First-principles data

r²SCAN+rVV10 run on amorphous Si3N4 with 4.3 NH2 and 4.3 NH per nm², carrying the product of N-H* + Ru(C6H6)(chd) → N-Ru(C6H6)(chd·H)*, reaction Ru(C6H6)(chd·H)* + H2 → RuH(C6H6)* + chd·H2, supercell area of 1.16 nm² (remark: not checked against measurements; its edge-sharing tetrahedra may be unusually reactive; one patch of a glass that a learned potential made; other bonds change too; the precursor's own reaction is doubtful; the slab has a lower form) finished: reaction energy from the separated reactants to the adsorbed products = -0.47 eV, reaction energy from the separated reactants to the separated products = 1.66 eV, energy of desorption of the volatile product = 2.12 eV
HSE06-D3(BJ)//r²SCAN+rVV10 run on clean (111) surface of germanium in its 2×2 adatom reconstruction, neutral As atom on Ge's site, surface supercell of 1.66 nm² (remark: r2SCAN+rVV10 missed its lab check; its electronic state is in doubt) finished: segregation energy from the sixth atomic layer to the top atomic layer (a site that bears an adatom) (negative if favourable) = -0.62 eV
PBEsol ΔSCF on r²SCAN+rVV10 geometries run on hydroxylated α-Al2O3(0001) surface with 15.3 bridging OH groups per nm², surface O atom (bonded to H and 2 Al, and to In of the adsorbate; donating 2 H bonds to O; 0.1 Å above the adsorbate-free surface's top heavy atom) beside the adsorbed product of the step O-H* + InMe3 → O-InMe2* + CH4, adsorption density 0.73 nm⁻² (remark: its lab check passed, but had no case like this; the product may have lower forms) finished: E_B(O 1s) (adsorbate-free surface E_vac = 0, calibrated to one experimental line) = 536.01 eV, XPS chemical shift of O 1s from the substrate component = 1.67 eV
transition-state theory on optB88-vdW//r²SCAN+rVV10 run on a-SiO2 with a surface OH coverage of 4.1 per nm², reaction O-[C3H9Si]* + MoCp2H2 → O-MoH(C5H5)2* + [C3H9Si]H (MoCp2H2 = bis(cyclopentadienyl)dihydridomolybdenum) at a full inhibitor layer of (dimethylamino)trimethylsilane (bound by SiMe3(NMe2) + H* → SiC3H9* + C2H7N; 2.8 per nm²), 1.45 nm² periodic slab, gas held at 10 Pa (remark: not checked against measurements; a spectator ligand has slipped on or left its metal; one patch of a glass that a learned potential made; the slab has a lower form; with estimated vibrations) finished: log10(net TOF / s⁻¹) at 150 °C, without competing reactions = -32.6, log10(net TOF / s⁻¹) at 250 °C, without competing reactions = -26.4, log10(net TOF / s⁻¹) at 350 °C, without competing reactions = -22.2
harmonic transition-state theory on RPBE//rev-vdW-DF2 run on IrH(PF3)4(a) → IrH(PF3)3(a) + PF3(a), IrAl(110), Al/Ir termination (remark: a lower path, on which other bonds change too, may exist) finished: log10 of the reverse rate constant in s⁻¹ at 300 °C, per site at unit coverages = -21.7, log10 of the reaction probability per incident gas molecule at 300 °C = -24.1
rev-vdW-DF2//r²SCAN+rVV10 run on clean Mo(110) surface, reaction MoO2Cl2 → MoOCl2* + O* at a full inhibitor layer of methanethiol (bound by MeSH → CH3S* + ½ H2; 7.8 per nm²), less one molecule per cell,, supercell area of 1.54 nm² (remark: not checked against measurements; a higher saddle may lie on the way; the inhibitors move aside, over an unknown barrier) finished: transition-state energy relative to the separated reactants = -2.23 eV, shift of the transition-state energy by the inhibitor, inhibited less uninhibited surface, each at its best site = 2.41 eV
DD-r²SCAN run on monoclinic hafnium oxide (P2_1/c, No. 14), substitutional N on the O site, 3-coordinate O site, mean O–Hf bond length 2.08 Å, spin-only moments 1 μB (charge +2) and 0 μB (charge +1), charge +1 in a higher-lying local minimum (remark: it has rearranged away from the named sites; one charge is never the lowest (negative U); such values missed their lab check) finished: relaxation energy in charge state +2, from the equilibrium geometry of charge state +1 = 1.75 eV, Huang–Rhys S of the final charge state +2 after a vertical transition at the geometry of charge state +1 = 67, effective phonon frequency ħΩ for charge state +2 in the +2/+1 configuration coordinate diagram = 23 meV, relaxation energy in charge state +1, from the equilibrium geometry of charge state +2 = 1.37 eV, Huang–Rhys S of the final charge state +1 after a vertical transition at the geometry of charge state +2 = 48, effective phonon frequency ħΩ for charge state +1 in the +2/+1 configuration coordinate diagram = 24 meV
optB86b-vdW on r²SCAN geometries run on TiN (titanium nitride) (Fm-3m, No. 225), Mn in an interstitial position (remark: not checked against measurements) finished: solution energy of Mn relative to bulk Mn = 6.59 eV
r²SCAN+rVV10 run on clean (11-20)-oriented AlN surface, neutral Y atom on Al's site, simulation cell of area 1.07 nm² (remark: charges from the smooth valence density) finished: Bader charge of the Y atom (in the top atomic layer) = 2.01 e, Bader charge of the Y atom (in the second atomic layer) = 1.98 e, Bader charge of the Y atom (in the third atomic layer) = 1.97 e, Bader charge of the Y atom (in the fourth atomic layer) = 1.96 e, Bader charge of the Y atom (in the fifth atomic layer) = 1.96 e
HSE06 on r²SCAN geometries run on amorphous InGaZnO4 of low density (5.24 g/cm³), O atom (bonded to 3 Ga; 3.46 Å from the defect) at an O vacancy holding two H (charge 0; as two H on metals; the missing O was bonded to 1 In, 1 Ga and 1 Zn; nearest metals Ga at 1.7 Å, Zn at 1.8 Å, In at 2.7 Å, Zn at 2.8 Å and In at 3.5 Å) (remark: such values missed their lab check; a learned potential made the glass) finished: C_Q(¹⁷O) = 5.28 MHz
r²SCAN run on amorphous 1:1:4 indium-gallium-zinc oxide, Zn atom (with a share of the trapped electrons; neighbours O at 2.00, 2.01 and 2.03 Å; nearest metal Zn at 2.58 Å; 3.85 Å from the defect) at interstitial H (charge -1; as a hydroxyl; nearest metals Zn at 2.5 Å, In at 2.5 Å, Zn at 2.6 Å, Zn at 2.6 Å and In at 2.7 Å) (remark: such values missed their lab check; a learned potential made the glass; it may ionize in a larger cell; metals trap two of the electrons, and in HSE06 such forms are almost never as stable as charge +1; includes a lasting rearrangement of the glass) finished: ⁶⁷Zn quadrupolar coupling constant C_Q = -14.3 MHz, quadrupolar asymmetry = 0.45
r²SCAN-D4//ωB97X-D3(BJ) run on gas-phase ion-pair dissociation e⁻ + CFBrI → CFBr⁺ + I⁻ + e⁻ (remark: not checked against measurements) finished: thermodynamic threshold energy at 0 K = 8.13 eV
RPBE//rev-vdW-DF2 run on atomic fluorine adsorbed on rhodium (111) with oxygen preadsorbed at 11.9 atoms/nm², A = 1.01 nm² (remark: the same calculation in rev-vdW-DF2 missed its lab check on clean surfaces) finished: adsorption energy, with more negative values meaning stronger binding = -2.80 eV, shift in adsorption energy vs. the clean surface (positive if weaker) = 0.42 eV
harmonic transition-state theory on rev-vdW-DF2 run on reaction AlH2(Cp)* → AlH(Cp)* + H* on Al-terminated γ-TiAl(110) (remark: this method missed its lab check on barriers; the saddle has no imaginary mode on a rigid slab; the path may not begin at the reactant's pose) finished: log10 of the reverse rate constant in s⁻¹ at 300 °C, per site at unit coverages = 8.1, log10 of the reaction probability per incident gas molecule at 300 °C = 0.0
LDA run on Sc-doped rutile TiO2 with 2 Sc replacing Ti and 1 O vacancy per 8 formula units, (110) layer lattice-matched by strain to SnO2, lowest in energy of the arrangements tried, Cm space group, parent rutile cell axes with a ≤ b (remark: not checked against measurements; for one orientation of the dopants; undoped rutile TiO2 comes out much too soft; includes local shifts around the defects) finished: site-averaged Ti polar displacement δ_a = 0.028 angstrom, average polar shift of Ti in the b direction = 0.012 angstrom, mean polar displacement Δ_Ti along c = 0.000 angstrom, ionic contribution to the polarization based on formal charges = 0.9 μC/cm2
B2GP-PLYP-D3(BJ)//ωB97X-D3(BJ) run on gas-phase dissociative electron attachment e⁻ + Ru(EtCp)Me(CO)2 → Ru(EtCp)Me(CO)⁻ + CO (remark: not checked against measurements) finished: thermodynamic threshold energy at 0 K = 0.95 eV
B2GP-PLYP-D3(BJ)//ωB97X-D3(BJ) run on gas-phase DEA channel HNCO + e⁻ → CO + NH⁻, parent molecule: isocyanic acid (remark: not checked against measurements) finished: thermodynamic threshold energy at 0 K = 3.55 eV
HSE06 run on polar o-ZrO2 co-doped on the cation sublattice with Y (12.5%) and W (6.25%), fully relaxed Zr26Y4W2O64 supercell, one special quasi-random structure (remark: not checked against measurements) finished: VRH bulk modulus = 174 GPa, Hill-averaged shear modulus = 91 GPa
r²SCAN+rVV10 run on the 180° domain wall on (11-20) in wurtzite Ga0.567Sc0.433N, the armchair inversion boundary, one random arrangement of 240 sites finished: average length of the bonds formed by Ga within a ferroelectric domain = 1.966 angstrom, average length of the bonds formed by Sc within a ferroelectric domain = 2.082 angstrom, mean bond length d_av of Ga in the domain-wall layer = 1.964 angstrom, mean bond length d_av of Sc in the domain-wall layer = 2.083 angstrom
r²SCAN run on C on O's site near the interface of amorphous SiO2 on amorphous InGaZnO4 (model 2), 2.0 Å into the amorphous InGaZnO4 from interface 1 (remark: one site in one model; one charge is only metastable; the glass itself may hold the carrier; a nearby site is lower; a lower state of another sort isn't counted; includes a wider rearrangement of the stack; an unsure charge correction; the same calculation in HSE06 missed its lab check) finished: (+3/+2) charge transition level above the VBM of amorphous InGaZnO4 = 1.94 eV
r²SCAN + a Boltzmann size-effect model run on beta-MoB (Cmcm), (111) top surface, current along [10-1], single crystal with fully diffuse surfaces (remark: not checked against measurements; its bulk resistivity comes from a calculation that missed its lab check) finished: thin-film resistivity at 295 K and 5 nm thickness = 19.5 μΩ-cm, thin-film resistivity at 295 K and 10 nm thickness = 16.3 μΩ-cm, thin-film resistivity at 295 K and 20 nm thickness = 14.7 μΩ-cm
PBE0-D3(BJ)//ωB97X-D3(BJ) run on electron-induced cleavage of a free CoF2(NH2) molecule into neutral CoF2, the NH2⁺ fragment ion and 2 outgoing electrons (remark: not checked against measurements) finished: thermodynamic threshold energy at 0 K = 12.75 eV
r²SCAN+rVV10 run on freestanding rutile-type GeO2 (P42/mnm) nanosheet with (100) faces and a thickness of 4 cation layers, before adsorption (remark: not checked against measurements) finished: magnitude of the in-plane relative cation–anion displacement in the middle of the slab = 0.098 angstrom, magnitude of the out-of-plane cation off-centering relative to the anions at the slab center = 0.000 angstrom
RPBE//rev-vdW-DF2 run on CHOH* on Si-terminated PtSi(011) (setting with b < a < c) (remark: the same calculation in rev-vdW-DF2 missed its lab check) finished: E_f [CH4(g)/H2O(g)/H2(g) reference] = 2.10 eV
r²SCAN run on the coincidence interface of Mo(110) with Ti(0001), matched at 15:14 surface cells, rotated by 0.4°, Ti strained by 1.4% and -0.6% (remark: an idealized interface; the partner has distorted) finished: shortest Mo–Ti interatomic distance across the interface = 2.65 angstrom
rev-vdW-DF2 run on SiH3_ad → SiH2_ad + H_ad on IrSi (011) (Si-terminated, axes b < a < c) (remark: the saddle is mainly another motion than the bond's breaking; further bonds break past the saddle) finished: TS Si···H distance (bond cleavage) = 2.49 angstrom, abs(ν_imag) at the TS, rigid slab = 88 1/cm, net Bader charge on the adsorbate in the activated complex = 0.68 e, ZPE(TS) − ZPE(reactant state) = -0.07 eV
PBE0-D3(BJ)/SMD//B3LYP-D4 run on the aqueous cleavage of the Si-O bond of Si(CH3)3-OSiH3 (a cluster model of a low-k organosilicate) by water, 3 further explicit waters, in pure water, direct path with no adduct (remark: this method missed its lab check) finished: activation free energy at 25 °C (largest rise from the reactants or any earlier minimum) = 147.3 kJ/mol, log10 of the Eyring rate constant per bond (s⁻¹) in pure water at 25 °C = -13.0
PBEsol on HSE06 geometries run on Si (silicon), complex formed by interstitial Si and a Ge substitutional, charge +1, spin 1/2, about Cs symmetry, nucleus: Si with 4 Si at 2.35 to 2.46 Å and 1 Ge at 2.43 Å, 2.42 Å from the atom with the most spin (remark: this charge is never the stable one; the isotropic part lacks core polarization) finished: isotropic hyperfine constant a(²⁹Si) = -35.7 MHz, anisotropic ²⁹Si hyperfine constant b (A∥ = a + 2b) = -2.15 MHz
r²SCAN run on added hydrogen atom in amorphous MoN, averaged over supercells, most stable site in each (remark: a learned potential made the glass) finished: distance from H to the nearest host atom = 1.30 Å, coordination number of H = 2
RPBE on rescaled r²SCAN geometries run on RuAl (ruthenium aluminide) (Pm-3m, No. 221), freestanding 0.21 nm thick membrane with (110) surface orientation, made, 1 monolayer finished: g(E_F), electronic density of states per atom at the Fermi level = 0.890 states/(eV atom)
PBE0-D3(BJ)//ωB97X-D3(BJ) run on appearance of H⁺ from gaseous GeH3F under electron impact (co-products: GeH2F + 2 e⁻) (remark: not checked against measurements) finished: thermodynamic threshold energy at 0 K = 17.08 eV
rev-vdW-DF2 run on In adatom on free-standing phosphorene (remark: depends on the cell's size; a carrier spreads over the cell; not checked against measurements) finished: neutral-state formation energy with the In chemical potential set to elemental solid In = 0.53 eV